First-principles data

InZn$_2$AgPo$_4$ (I$\bar{4}$2m, no. 121)
functional: DFT-r2SCAN
free path beyond which half of the heat is carried at 300 K by the Boltzmann equation in r2SCAN: 72.9 nm
share of the heat-carrying phonons' scattering that is by four-phonon collisions at 300 K by the Boltzmann equation in r2SCAN: 30.0 %